NiSn(BO₃)₂(21̄1̄6) slab (R3̄, no. 148) by r²SCAN+U → surface energy 1.29 J/m2
Ti₂VTc(331) slab (Fm3̄m, no. 225) by r²SCAN → surface energy 2.48 J/m2